We ran EAM (force field) on CuPt5 (space group Cmmm) and found that its K0 is 275 GPa.

We ran MEAM (force field) on Co2Fe3Mn2 (space group C2/m) and found that its K0 is 178 GPa.